formula	case	functional	remark	¹⁷O QCC (C_Q) [MHz]	electric field gradient asymmetry parameter
amorphous InGaZnO4	O atom (bonded to 2 Ga and 2 Zn; 2.82 Å from the defect) at interstitial H (charge +1; as a hydroxyl; nearest metals Ga at 2.5 Å, Zn at 2.5 Å, Zn at 2.7 Å, Ga at 2.7 Å and Ga at 2.8 Å)	r2SCAN	such values missed their lab check; a learned potential made the glass; includes a lasting rearrangement of the glass	4.30	0.48